crystal, case, method, remark, result
gaseous MoO(NMe2)2, name: bis(dimethylamido)oxomolybdenum, ωB97M-V//ωB97X-D3(BJ), -, Mo 4d share of the extra electron's orbital in the relaxed anion 68 %; Mo 5s share of the extra electron's orbital in the relaxed anion 25 %; root-mean-square radius of the extra electron's orbital in the relaxed anion 1.7 Å
gaseous ZnCl(OtBu), -, PBE0-D3(BJ), -, dipole moment 2.00 D; HOMO energy -7.69 eV; calculated HOMO-LUMO gap 6.56 eV; zero-point energy 332.0 kJ/mol; standard entropy at 298 K 405 J/(mol K); harmonic wavenumber of the strongest infrared band 1222 cm-1
"Y-substituted polar orthorhombic Hf0.5Zr0.5O2 with Y on 6.25% of cation sites, having compensating vacancies on 1.56% and uncompensated vacancies on 3.12% of its O sites", "stress-free, one quasi-random Hf15Zr15Y2O61 cell, uniform polarization reversal with the polar and spacer layers swapping roles", LDA, not checked against measurements; an electronic state is unsure, "energy of the reversed state relative to the start, with the dopants left in place 16.4 meV per formula unit; spontaneous polarization (half the charge switched along c) 51.6 μC/cm²"
O-site F dopant in amorphous InGaZnO (In/Ga/Zn = 5/1/6), "at an O site originally bonded to In at 2.03 Å, Zn at 2.05 Å, In at 2.09 Å, Zn at 2.44 Å, Fermi level at the conduction band minimum, against ½F2 and ½O2", HSE06 (relaxed in HSE06), a learned potential made the glass; not checked against measurements; one site in one model, formation energy (charge +1) -1.46 eV